HSE06 run on Be2Sn2PAs3 (space group C2), +3% biaxial strain in the (001) plane (remark: without LO-TO splitting) finished: ω_max(Γ) = 505 cm-1